DFT results

| Formula | Case | Method | Remark | Initial-state O 1s core-level binding energy shift relative to the O average in the defect-free film [eV] | Initial-state chemical shift of the O 1s XPS binding energy from the same atom's defect-free value [eV] |
|---|---|---|---|---|---|
| reduced-density amorphous InGaZnO4 (ρ = 5.53 g cm⁻³) | O atom (bonded to 2 In and 1 Ga; 2.64 Å from the defect) at an O vacancy holding one H (charge +1; as H on metal; the missing O was bonded to 1 In and 2 Ga; nearest metals Ga at 1.8 Å, Ga at 1.8 Å, In at 2.2 Å, Zn at 3.4 Å and In at 3.4 Å) | r2SCAN | not checked against measurements; a learned potential made the glass; without the cell's charged background, about 0.2 eV higher per unit of positive charge; with the core hole its sign may differ | 0.67 | 0.28 |
| amorphous In-Ga-Zn-O (In:Ga:Zn = 2:1:1) | O atom (bonded to 1 In and 2 Ga; 3.89 Å from the defect) at an O vacancy holding two H (charge +2; as one H on metal and a hydroxyl; the missing O was bonded to 3 In and 1 Zn; nearest metals Zn at 1.8 Å, In at 2.1 Å, In at 2.4 Å, In at 2.4 Å and Ga at 3.8 Å) | r2SCAN | not checked against measurements; a learned potential made the glass; without the cell's charged background, about 0.2 eV higher per unit of positive charge; with the core hole its sign may differ | 0.31 | 0.12 |
| amorphous In-Ga-Zn-O (In:Ga:Zn = 2:1:2) | O atom (neighbours Ga at 1.85 Å (which has 4 O), Zn at 1.93 Å (4 O), Zn at 2.05 Å (4 O), Zn at 2.12 Å (4 O); 3.62 Å from the defect) at an O vacancy holding one H (charge +1; as H on metal; the missing O was bonded to 1 In, 1 Ga and 1 Zn; nearest metals Ga at 1.6 Å, Zn at 2.0 Å, In at 2.4 Å, Zn at 3.5 Å and Zn at 3.7 Å) | r2SCAN | not checked against measurements; a learned potential made the glass; without the cell's charged background, about 0.2 eV higher per unit of positive charge; with the core hole its sign may differ | 0.70 | 0.84 |
| amorphous Ga2O3 | O atom (bonded to 4 Ga; to 3 Ga without the defect; 3.09 Å from the defect) at interstitial H (charge -1; as a hydroxyl; nearest metals Ga at 2.6 Å, Ga at 2.6 Å, Ga at 2.8 Å, Ga at 2.8 Å and Ga at 2.9 Å) | r2SCAN | not checked against measurements; a learned potential made the glass; metals trap two of the electrons, and in HSE06 such forms are almost never as stable as charge +1; without the cell's charged background, about 0.2 eV higher per unit of positive charge; with the core hole its sign may differ | -0.19 | -0.24 |
| amorphous In-Ga-Zn-O (In:Ga:Zn = 5:1:3) | O atom (bonded to 2 In and 2 Zn; 3.94 Å from the defect) at interstitial H (charge +1; as a hydroxyl; nearest metals Zn at 2.2 Å, Ga at 2.4 Å, In at 2.5 Å, In at 2.8 Å and In at 2.9 Å) | r2SCAN | not checked against measurements; a learned potential made the glass; without the cell's charged background, about 0.2 eV higher per unit of positive charge; with the core hole its sign may differ | 0.14 | 0.07 |
| amorphous ternary oxide containing indium and gallium in a mole ratio of 3 to 1 | O atom (neighbours In at 2.13 Å (which has 6 O), In at 2.17 Å (6 O), In at 2.26 Å (6 O), In at 2.39 Å (5 O); 3.6 Å from the defect) at interstitial H (charge -1; as H on metal; nearest metals In at 1.9 Å, In at 2.0 Å, Ga at 3.0 Å, In at 3.1 Å and In at 3.4 Å) | r2SCAN | not checked against measurements; a learned potential made the glass; usually not the lowest form at this charge; includes a lasting rearrangement of the glass; without the cell's charged background, about 0.2 eV higher per unit of positive charge; with the core hole its sign may differ | 0.13 | 0.54 |
| amorphous In-Ga-Zn oxide (In:Ga:Zn = 2:3:1) | O atom (bonded to 1 In and 2 Ga; 3.50 Å from the defect) at an O vacancy holding one H (charge -1; as H on metal; the missing O was bonded to 2 In and 1 Ga; nearest metals Ga at 1.8 Å, In at 2.2 Å, In at 2.2 Å, Ga at 3.4 Å and In at 3.5 Å) | r2SCAN | not checked against measurements; a learned potential made the glass; it may ionize in a larger cell; metals trap two of the electrons, and in HSE06 such forms are almost never as stable as charge +1; includes a lasting rearrangement of the glass; without the cell's charged background, about 0.2 eV higher per unit of positive charge; with the core hole its sign may differ | 0.26 | 0.10 |
| amorphous ternary oxide containing indium and zinc in a mole ratio of 1 to 1 | O atom (bonded to 2 In and 2 Zn; 3.02 Å from the defect) at an O vacancy holding one H (charge +1; as H on metal; the missing O was bonded to 1 In and 3 Zn; nearest metals Zn at 1.9 Å, In at 1.9 Å, Zn at 2.1 Å, Zn at 2.6 Å and Zn at 3.3 Å) | r2SCAN | not checked against measurements; a learned potential made the glass; without the cell's charged background, about 0.2 eV higher per unit of positive charge; with the core hole its sign may differ | 0.46 | -0.03 |
| amorphous ternary oxide containing gallium and zinc in a mole ratio of 1 to 1 | O atom (bonded to 1 Ga and 2 Zn; 2.41 Å from the defect) at interstitial H (charge -1; as a hydroxyl; nearest metals Zn at 2.3 Å, Ga at 2.3 Å, Ga at 2.5 Å, Ga at 3.2 Å and Zn at 3.3 Å) | r2SCAN | not checked against measurements; a learned potential made the glass; it may ionize in a larger cell; metals trap two of the electrons, and in HSE06 such forms are almost never as stable as charge +1; includes a lasting rearrangement of the glass; without the cell's charged background, about 0.2 eV higher per unit of positive charge; with the core hole its sign may differ | -0.84 | 0.19 |
| amorphous In-Ga-Zn-O (In:Ga:Zn = 3:2:1) | O atom (bonded to 1 In and 2 Ga; to 2 In and 2 Ga without the defect; 1.96 Å from the defect) at interstitial H (charge -1; as a hydroxyl; nearest metals Zn at 2.5 Å, Ga at 2.5 Å, In at 2.7 Å, In at 2.8 Å and Ga at 3.0 Å) | r2SCAN | not checked against measurements; a learned potential made the glass; metals trap two of the electrons, and in HSE06 such forms are almost never as stable as charge +1; without the cell's charged background, about 0.2 eV higher per unit of positive charge; with the core hole its sign may differ | 0.41 | 0.04 |
| amorphous In-Ga-Zn-O (In:Ga:Zn = 4:1:1) | O atom (bonded to 1 Ga and 3 Zn; 3.29 Å from the defect) at an O vacancy (charge +2; the missing O was bonded to 1 In, 1 Ga and 2 Zn; nearest metals In at 2.3 Å, Zn at 2.4 Å, Zn at 2.5 Å, Ga at 3.1 Å and Zn at 3.2 Å) | r2SCAN | not checked against measurements; a learned potential made the glass; includes a lasting rearrangement of the glass; without the cell's charged background, about 0.2 eV higher per unit of positive charge; with the core hole its sign may differ | -0.01 | -0.29 |
| amorphous In-Ga-Zn-O (In:Ga:Zn = 2:1:3) | O atom (neighbours Ga at 1.92 Å (which has 5 O), Zn at 1.98 Å (5 O), Zn at 1.98 Å (4 O), Ga at 2.14 Å (4 O); 2.7 Å from the defect) at an O vacancy (charge 0; the missing O was bonded to 1 In, 1 Ga and 2 Zn; nearest metals Ga at 1.7 Å, In at 1.9 Å, Zn at 2.0 Å, Zn at 2.6 Å and Ga at 2.8 Å) | r2SCAN | not checked against measurements; a learned potential made the glass; it may ionize in a larger cell; with the core hole its sign may differ | 0.01 | 0.56 |
| amorphous In-Ga-Zn-O (In:Ga:Zn = 1:3:6) | O atom (bonded to 1 In, 1 Ga and 2 Zn; to 1 In, 1 Ga and 1 Zn without the defect; 3.00 Å from the defect) at an O vacancy holding one H (charge -1; as H on metal; the missing O was bonded to 2 In, 1 Ga and 1 Zn; nearest metals In at 2.0 Å, Zn at 2.0 Å, Ga at 2.5 Å, In at 2.6 Å and Zn at 3.1 Å) | r2SCAN | not checked against measurements; a learned potential made the glass; the structure isn't a minimum in HSE06; metals trap two of the electrons, and in HSE06 such forms are almost never as stable as charge +1; includes a lasting rearrangement of the glass; without the cell's charged background, about 0.2 eV higher per unit of positive charge; with the core hole its sign may differ | -0.65 | 0.04 |
| amorphous In-Ga oxide (In:Ga = 1:1) | O atom (bonded to 3 Ga; 3.86 Å from the defect) at interstitial H (charge +1; as a hydroxyl; nearest metals Ga at 2.5 Å, Ga at 2.7 Å, In at 2.7 Å, In at 2.7 Å and Ga at 2.8 Å) | r2SCAN | not checked against measurements; a learned potential made the glass; without the cell's charged background, about 0.2 eV higher per unit of positive charge; with the core hole its sign may differ | 0.54 | 0.06 |
| amorphous In-Ga-Zn-O (In:Ga:Zn = 1:1:4) | O atom (bonded to 2 In and 2 Zn; to 1 In and 3 Zn without the defect; 2.70 Å from the defect) at an O vacancy (charge +2; the missing O was bonded to 2 In, 1 Ga and 1 Zn; nearest metals In at 1.9 Å, Zn at 2.0 Å, Ga at 2.4 Å, In at 2.6 Å and Zn at 3.2 Å) | r2SCAN | not checked against measurements; a learned potential made the glass; without the cell's charged background, about 0.2 eV higher per unit of positive charge; with the core hole its sign may differ | 0.06 | -0.27 |
| amorphous In-Ga-Zn oxide (In:Ga:Zn = 5:1:6) | O atom (bonded to 2 In and 2 Zn; 3.46 Å from the defect) at interstitial H (charge +1; as a hydroxyl; nearest metals Zn at 2.6 Å, Ga at 2.7 Å, Zn at 2.8 Å, Zn at 2.8 Å and In at 2.9 Å) | r2SCAN | not checked against measurements; a learned potential made the glass; without the cell's charged background, about 0.2 eV higher per unit of positive charge; with the core hole its sign may differ | 0.49 | -0.05 |
| amorphous In2O3 | O atom (bonded to 4 In; 3.10 Å from the defect) at an O vacancy (charge +2; the missing O was bonded to 4 In; nearest metals In at 2.5 Å, In at 2.6 Å, In at 2.6 Å, In at 2.8 Å and In at 3.3 Å) | r2SCAN | not checked against measurements; a learned potential made the glass; without the cell's charged background, about 0.2 eV higher per unit of positive charge; with the core hole its sign may differ | 0.55 | 0.28 |
| amorphous In-Ga-Zn-O (In:Ga:Zn = 1:3:2) | O atom (bonded to 3 Ga; 2.88 Å from the defect) at interstitial H (charge -1; as H on metal; nearest metals Zn at 1.7 Å, Zn at 1.7 Å, Ga at 2.8 Å, Ga at 3.0 Å and Ga at 3.4 Å) | r2SCAN | not checked against measurements; a learned potential made the glass; usually not the lowest form at this charge; without the cell's charged background, about 0.2 eV higher per unit of positive charge; with the core hole its sign may differ | 0.66 | 0.07 |